Simulation summary

Q: What does PBE give for a substitutional vanadium impurity at the Ti site in LiSrTiH6 (F-43m) (1 in 4)?
A: The net spin magnetisation per cell is 5 μ_B and the largest single-site spin moment (m_max) is 1.953 μ_B.

Task: estimate the r2SCAN+rVV10 result for the AuIn2 (100) surface (P4/nmm) (8.9 Å film).
Answer: work function 4.3 eV